DFT results

- Au$_{2}$HfN$_{2}$Zr$_{5}$ (#139): MS-PBEl (remark: doubtful: the cell and its end members may not have kept one structure) energy of mixing from Hf3AuN and Zr3AuN in the Pm-3m structure -1.146 meV/atom